We ran r2SCAN on Pd4Ti3Sb4 (space group #121) and found that its calculated direct gap Eg^dir is 0.96 eV and its calculated energy gap including spin-orbit interaction is 0.72 eV.
We ran r²SCAN+U shifted to the HSE06 gap on RaCr2P4O14 (space group #2) and found that its E_onset (direct absorption, α = 1/μm) is 5.21 eV, its calculated E_onset − Eg is 0.03 eV, its E_onset (direct absorption, α = 10/μm) is 6.38 eV, its α_direct at λ = 589 nm is 0.00 per μm and its ideal PCE at 0.5 μm absorber thickness (direct transitions only) is 0.0 %.
When Al2PtPd (space group #4) is calculated with r2SCAN, the elastic constant C44 is 78.8 GPa, the elastic constant C55 is 77.3 GPa, the elastic constant C66 is 77.6 GPa, the elastic constant C15 is 0.4 GPa, the elastic constant C25 is 0.8 GPa and the elastic constant C35 is 7.1 GPa.
We ran r2SCAN on KSb2PO12S2 (space group #2) and found that its elastic constant C45 is -1.8 GPa, its elastic constant C46 is 0.4 GPa and its elastic constant C56 is -5.4 GPa.
We ran r2SCAN on Sn4Au2La3 (space group #12) and found that its elastic constant C11 is 110 GPa, its elastic constant C12 is 41.9 GPa, its elastic constant C13 is 35.9 GPa, its elastic constant C22 is 126 GPa, its elastic constant C23 is 68.1 GPa and its elastic constant C33 is 105 GPa.
We ran r2SCAN on V2CaO6 (space group #21) and found that its energy above the ground-state hull is 40 meV/atom, its cohesive energy of the solid is 5.94 eV per atom and its density is 3.22 g/cm3.
When Tl2PaTaO8 (space group Cmmm) is calculated with r2SCAN, the mean Bader atomic volume of thallium is 15.4 Å³, the mean Bader atomic volume of protactinium is 16.2 Å³, the mean Bader atomic volume of tantalum is 9.3 Å³ and the mean Bader atomic volume of oxygen is 14.1 Å³.
When Ru4O3F9 (space group P1) is calculated with r2SCAN, the calculated Eg is 0.42 eV.